Calculated properties

Within ωB97X-D3(BJ), gaseous SiHMe2⁻ (singlet, anion of: hydridodimethylsilicon) is found to have a Hirshfeld partial charge on silicon of -0.27 e, a q_Hirshfeld(terminal H on central Si) of -0.16 e and a Hirshfeld charge per methyl ligand of -0.29 e.
Within ωB97X-D3(BJ), gaseous SiFClBr2 (name: dibromochlorofluorosilane) is found to have a Hirshfeld partial charge on silicon of 0.37 e, a Hirshfeld partial charge on fluorine of -0.18 e, a Hirshfeld partial charge on chlorine of -0.08 e and a Hirshfeld charge per Br atom of -0.06 e.
gaseous SiFBr (name: bromofluorosilylene) was studied in ωB97X-D3(BJ), where its Hirshfeld partial charge on silicon equals 0.33 e, its Hirshfeld partial charge on fluorine equals -0.20 e and its Hirshfeld partial charge on bromine equals -0.13 e.
Within ωB97X-D3(BJ), gaseous SiH3(OAc)⁺ (doublet, in loosely held pieces, cation of: (acetato)silane) is found to have a Hirshfeld partial charge on silicon of 0.60 e and a Hirshfeld spin population ρ_spin(Si) of 0.16.
Within ωB97X-D3(BJ), gaseous Si(NCO)2⁻ (doublet, anion of: bis(isocyanato)silicon) is found to have a Hirshfeld partial charge on silicon of -0.11 e, a Hirshfeld charge on each isocyanato ligand of -0.45 e, a Hirshfeld spin population ρ_spin(Si) of 0.76 and a Hirshfeld spin population on each isocyanato ligand of 0.12.
Within ωB97X-D3(BJ), gaseous SiH(OEt) (name: ethoxohydridosilicon) is found to have a Hirshfeld partial charge on silicon of 0.25 e, a q_Hirshfeld(terminal H on central Si) of -0.12 e and a Hirshfeld charge on the ethoxy ligand of -0.13 e.
gaseous SiH3(NHMe)⁺ (doublet, cation of: (methylamino)silane) was studied in ωB97X-D3(BJ), where its Hirshfeld partial charge on silicon equals 0.51 e, its min. Hirshfeld charge, single terminal H on central Si equals -0.02 e, its highest Hirshfeld charge on a terminal H atom bonded to the central Si equals -0.01 e, its Hirshfeld charge on the methylamido ligand equals 0.54 e, its Hirshfeld spin population ρ_spin(Si) equals 0.04 and its min. Hirshfeld spin pop. per terminal H on central Si equals 0.01.
Within ωB97X-D3(BJ), gaseous SiH⁻ (triplet, anion of: silylidyne radical) is found to have a Hirshfeld partial charge on silicon of -0.81 e, a Hirshfeld partial charge on hydrogen of -0.19 e, a Hirshfeld spin population ρ_spin(Si) of 1.92 and a Hirshfeld spin population ρ_spin(H) of 0.08.